We ran DFT-PBEsol on C (Fd-3m) (in shear on (110) along [001], other stresses relaxed) (remark: the same calculation in r2SCAN missed its lab check) and found that its theoretical shear strength at the first true-stress peak is 92.7 GPa. We ran LAK on r2SCAN geometries on an In atom (neighbours O at 2.09, 2.11, 2.11, 2.16 and 2.22 Å; nearest metal Zn at 2.96 Å; 4.81 Å from the defect) at an O vacancy holding one H (charge 0; as H on metal; the missing O was bonded to 1 Ga and 2 Zn; nearest metals Ga at 1.8 Å, Zn at 1.9 Å, Zn at 2.1 Å, Zn at 3.2 Å and Zn at 3.2 Å) in amorphous oxide with a metal composition of In:Ga:Zn = 1:1:4 (remark: not checked against measurements; a learned potential made the glass; the isotropic part lacks core polarization; this form is never the stable one in HSE06) and found that its ¹¹⁵In isotropic hyperfine coupling constant is 70.5 MHz, its principal value of A(¹¹⁵In) with the smallest magnitude is 67.3 MHz, its A$_{mid}$(¹¹⁵In) (hyperfine principal value of intermediate magnitude) is 67.7 MHz and its ¹¹⁵In HFCC (largest-magnitude principal component) is 76.3 MHz. When interstitial Ag in bixbyite In2O3 (Ia-3) is calculated with r2SCAN with HSE06 band edges (remark: a lower state may be missing), the lowest charge state that is stable is 0.00 e. We ran HSE06 ΔSCF on r2SCAN+rVV10 geometries on a Si atom (in H8NSi3; bonded to 3 H and N; Si-N 1.75 Å) of reacted trisilylamine (split into H8NSi3 (on Ge) and H (on Ge)) on bare Ge(100), with buckled dimers (p(2×2)) (coverage 0.78 per nm²) (remark: not checked against measurements; other products may be lower) and found that its Si 2p3/2 binding energy shift relative to Si bonded to 3 H and N in gas-phase SiH$_3$(NSi$_2$H$_6$) is -1.04 eV. When a Zn atom (bonded to 4 O; 3.91 Å from the defect) at an O vacancy holding two H (charge 0; as two H on metals; the missing O was bonded to 2 In and 2 Zn; nearest metals Zn at 2.1 Å, Zn at 2.2 Å, In at 2.2 Å, In at 2.5 Å and Zn at 3.5 Å) in amorphous oxide with a metal composition of In:Ga:Zn = 1:1:2 is calculated with DFT-r2SCAN (remark: such values missed their lab check; a learned potential made the glass), the zinc-67 quadrupolar coupling C_Q is -11.6 MHz and the EFG asymmetry parameter η is 0.87. When a Ga atom (bonded to 4 O; 2.62 Å from the defect) at interstitial H (charge -1; as H on metal; nearest metals Ga at 1.6 Å, Zn at 2.0 Å, Ga at 2.6 Å, Ga at 2.9 Å and Ga at 3.0 Å) in amorphous In-Ga-Zn oxide (In:Ga:Zn = 1:3:2) is calculated with HSE06 on r2SCAN geometries (remark: such values missed their lab check; a learned potential made the glass; usually not the lowest form at this charge), the ⁷¹Ga NMR quadrupolar coupling parameter C_Q is 11.4 MHz. When the gas-phase reaction CH3N(CH3)CH2CH2NCH2 → CH3N(CH3)CH2CH2 + CH2N is calculated with CCSD(T)//PBE0-D3(BJ) (remark: not checked against measurements), the reaction enthalpy at 298 K is 302.3 kJ/mol. We ran DFT-r2SCAN on substitutional niobium on the zirconium site in monoclinic zirconium(IV) oxide (lowest-energy configuration for each charge state) (remark: not checked against measurements) and found that its lowest diagonal component of the elastic dipole tensor in its principal axes, for charge state +1 and a Fermi level at the valence band edge (positive if it swells the crystal) is -8.4 eV, its intermediate principal double-force moment of the defect (elastic dipole, positive = expansive), charge +1, Fermi level at the top of the valence band is -4.8 eV and its largest principal elastic dipole component, q = +1, Fermi level referenced to and set at the VBM (positive sign for lattice dilation) is -2.7 eV. We ran HSE06+D3(BJ)//r2SCAN+rVV10 on Cu_6/Si(100)-(2×1) with each dimer capped by one NH$_2$ and one H, all NH$_2$ groups lying along one side of the row (lowest-energy isomer identified, without surface reaction) (remark: the same calculation in r2SCAN+rVV10 missed its lab check; an atom lies within the surface; includes the cost of raising sunken adatoms to the surface; a larger cell may hold a lower, longer shape; rests on an intact structure that is metastable against reacting with the surface) and found that its average adatom–adatom binding energy per atom of the cluster, isolated-adatom reference (positive = attractive) is 0.77 eV. We ran transition-state theory on ωB97M-V//r2SCAN+rVV10 on the reaction OH* + MeSH → SMe* + H2O (MeSH = methanethiol) on non-crystalline SiO$_2$ with 4.1 surface OH groups per square nanometer (at a gas pressure of 10 Pa, in a 1.45 nm² simulation cell) (remark: r2SCAN+rVV10 missed its lab check on sticking probabilities; one patch of a glass that a learned potential made; the adsorbed and transition states count from slightly different forms of the surface; the reference surface relaxed to a lower form; the slab has a lower form) and found that its Arrhenius E$_a$ of the reaction from the adsorbed state at 250 °C is 1.91 eV and its log10 k$_{fwd}$ (k$_{fwd}$ in s⁻¹, adsorbed reactant) at 250 °C is -7.6. We ran DFT-HSE06 on an O atom (bonded to 1 Si at 1.60 Å and 1 Al at 1.72 Å with an angle of 161°; 2.2 Å into the amorphous SiO2 from the SiO2/Al2O3 interface nearest the channel's upper face) in a stack of Al$_2$O$_3$ on SiO$_2$/Si(001) (remark: one small model of the interface) and found that its ground-state intrinsic atomic orbital charge q$_{IAO}$ of O is -0.94 e. We ran r2SCAN + spin-orbit coupling + Boltzmann transport with a constant relaxation time on NiTe (nickel monotelluride) (R$\bar{3}$m, no. 166) (after r2SCAN structural relaxation) (remark: the same calculation in r2SCAN missed its lab check on Hall coefficients for a constant mean free path; without dispersion, so weakly bound layers or chains may lie too far apart) and found that its initial slope dρ_H/dB of the ordinary Hall resistivity for B ∥ a at 295 K (negative if electron-like) is 1.60 ×10⁻¹⁰ m³/C, its R$_H$ (ordinary, B → 0, B ∥ c, T = 295 K, negative if electron-like) is 2.92 ×10⁻¹⁰ m³/C and its ordinary ⟨R$_H$⟩ (295 K, B → 0, orientation average) is 2.04 ×10⁻¹⁰ m³/C.